First-principles data

RPBE predicts that interface diffusion of Al along the Cu(111)‖3C-SiC(111) coincidence interface (Si-terminated 3C-SiC) (matched at 13:9 surface cells, rotated by 13.9°, SiC strained by -1.4% and -1.4%) (remark: the same calculation in r2SCAN missed its lab check; an idealized interface) has an energy of the substitutional Al above the most stable state of Al there of 0.00 eV and an energy of the pair of substitutional Al and a vacancy on Cu sites above the most stable state of Al there of 0.83 eV.
DFT (r2SCAN) gives diffusive transport of aluminum along the Σ3[1-10](112) symmetric tilt GB in iridium (fcc) (remark: this method missed its lab check) an energy of the substitutional Al above the most stable state of Al there of 0.00 eV, an energy of the pair of substitutional Al and a vacancy on Ir sites above the most stable state of Al there of 1.42 eV and an energy of the Al interstitial or interstitialcy above the most stable state of Al there of 2.29 eV.